HfMoSi₂C₄ (No. 156), ε_biax = +1% in the (0001) plane; PBEsol+DMFT; computed bandgap energy 0.00 eV
TiCuZnAl (No. 47); optB88-vdW; computed bandgap energy 0.00 eV